DFT results

Sr6As3P in P21/c by r2SCAN+rVV10 → electron band mass 0.21 m_e
K3AgU3S8 in R-3m by HSE06 → computed band gap E_g 2.10 eV
Ba2AlSiP in P21/m by HSE06 → computed band gap E_g 0.64 eV
C2H3AgN6O2 in P21/c by r2SCAN+rVV10 → first-neighbor distance r(C–H) 1.09 Å, first-neighbor distance r(O–N) 1.25 Å, N–N nearest-neighbor distance 1.29 Å, first-neighbor distance r(C–N) 1.34 Å, first-neighbor distance r(Ag–N) 2.26 Å
CuNiSe2 in P-1 by r2SCAN → worst-axis ρ_0λ 23.4 ×10⁻¹⁶ Ω m²
LaRuAl3 in P63/mmc by r2SCAN → density of states at the Fermi level 0.22 per eV per atom
Fr2AmTe3O12 in R-3m by r2SCAN → ΔE to next VB (same spin) 0.00 eV
Rb2NaCoF6 in Immm by r2SCAN+U → magnitude of C_Q(Na) 0.375 MHz, highest Na NQR frequency 0.190 MHz, principal component of the electric field gradient at the cobalt site 23.6 ×10²¹ V/m², asymmetry parameter η of the Co EFG tensor 0.09, magnitude of C_Q(Co) 240 MHz, highest Co NQR frequency 51.3 MHz
C24H30N8O6S2 in P-1 by r2SCAN+rVV10 → hull distance 192 meV/atom, cohesive energy E_c 4.76 eV atom⁻¹, ρ_calc 1.47 g/cm^3
Sr2Ru2Rh3B4 in Fmmm by r2SCAN → cell volume per atom 14.4 Å³/atom
Zr2TiIn2 in C2/m by r2SCAN → unscreened plasma frequency 2.41 eV, r.m.s. Fermi speed 3.26 ×10⁵ m/s, product of electrical resistivity ρ and carrier mean free path λ 29.2 ×10⁻¹⁶ Ω m², plasma frequency along the direction where it is lowest 1.94 eV, ħω_p (max) 2.93 eV, figure of merit ρλ along the optimal transport axis 20.4 ×10⁻¹⁶ Ω m²
Cu2TeSeS2 in Cmc21 by r2SCAN → electron effective mass along the a axis 0.33 m_e, electron effective mass m_e* along the c direction 3.2 m_e, electron mass parallel to the b-axis 3.9 m_e
SrMg2 in Imma by r2SCAN → average Sr Bader charge 1.23 e, average Mg Bader charge -0.62 e
Au14InSn in P4/mmm by r2SCAN → Fermi-level density of states g(E_F) in the presence of SOC 0.29 per eV per atom
Nb6MnCu in I4/mmm by r2SCAN → magnetic moment per atom 0.00 μ_B/atom
LaY4Bi5 in Immm by HSE06 → computed band gap E_g 0.00 eV